Q: What does HSE06 on r2SCAN geometries give for an O atom (bonded to 2 In and 1 Ga at 2.00 to 2.15 Å) in amorphous InGaZnO4 generated with a cooling rate of 270 K/ps (undefected host, quenched structure no. 7) (remark: such values missed their lab check; a learned potential made the glass)?
A: The ¹⁷O quadrupolar coupling constant C_Q is 5.49 MHz.